{"formula": "As2Ba", "sg": "Pc", "xc": "HSE06 hybrid DFT", "calculated band gap [eV]": 0.82}
{"formula": "KLiNa2O6Rh2", "sg": "C2/m", "xc": "r2SCAN meta-GGA", "calculated band gap [eV]": 0.11}
{"formula": "Mn2FeNi9", "sg": "P4/mmm", "xc": "r2SCAN meta-GGA", "calculated band gap [eV]": 0.00}
{"formula": "C12H10CdCl2N6S2", "sg": "P2/c", "xc": "HSE06 hybrid DFT", "calculated band gap [eV]": 1.14}
{"formula": "Al3N3Y2Zr4", "sg": "C2/c", "xc": "r2SCAN meta-GGA", "calculated band gap [eV]": 0.00}
{"formula": "CuTc2O8", "sg": "P-1", "xc": "r2SCAN+rVV10", "calculated band gap [eV]": 1.29}
{"formula": "C10H10Li2O8S2", "sg": "P21/c", "xc": "HSE06 hybrid DFT", "calculated band gap [eV]": 3.80}
{"formula": "Ce2Cl5F2", "sg": "Cmmm", "xc": "HSE06 hybrid DFT", "calculated band gap [eV]": 0.26}
{"formula": "NaTlNpCl5", "sg": "C2/c", "xc": "r2SCAN+U", "calculated band gap [eV]": 2.69}
{"formula": "AuSb2Sc", "sg": "P4/nmm", "xc": "r2SCAN meta-GGA", "calculated band gap [eV]": 0.00}
{"formula": "CsCuNpPo3", "sg": "Cmcm", "xc": "HSE06 hybrid DFT", "calculated band gap [eV]": 0.00}
{"formula": "Be2Ca2CuP3", "sg": "P63/mmc", "xc": "r2SCAN meta-GGA", "calculated band gap [eV]": 0.00}
{"formula": "BaNpO6Ti", "sg": "P-31c", "xc": "r2SCAN+U", "calculated band gap [eV]": 2.39}
{"formula": "LiS4SbSn", "sg": "Imma", "xc": "HSE06 hybrid DFT", "calculated band gap [eV]": 0.59}
{"formula": "MoO6Sn2", "sg": "P321", "xc": "HSE06 hybrid DFT", "calculated band gap [eV]": 1.47}
{"formula": "RbNa5P2", "sg": "Immm", "xc": "r2SCAN+rVV10", "calculated band gap [eV]": 0.29}
{"formula": "LaRhPtAs2", "sg": "P4/nmm", "xc": "HSE06 hybrid DFT", "calculated band gap [eV]": 0.00}
{"formula": "La2NiScSe5", "sg": "Cmc21", "xc": "r2SCAN meta-GGA", "calculated band gap [eV]": 0.00}
{"formula": "Bi2BrO4Sm", "sg": "P4/mmm", "xc": "HSE06 hybrid DFT", "remark": "4f levels left out", "calculated band gap [eV]": 2.19}
{"formula": "ScMnRu2C", "sg": "P4/mmm", "xc": "r2SCAN meta-GGA", "calculated band gap [eV]": 0.00}
{"formula": "AgIrO6Pt", "sg": "P-31c", "xc": "r2SCAN meta-GGA", "calculated band gap [eV]": 0.00}
{"formula": "BaGa2Sn6", "sg": "P4/mmm", "xc": "r2SCAN meta-GGA", "calculated band gap [eV]": 0.00}
{"formula": "RbGd(SO4)2", "sg": "P2/c", "xc": "HSE06 hybrid DFT", "calculated band gap [eV]": 7.56}
{"formula": "DyNaNiO6W", "sg": "P21", "xc": "HSE06 hybrid DFT", "remark": "4f levels left out", "calculated band gap [eV]": 4.37}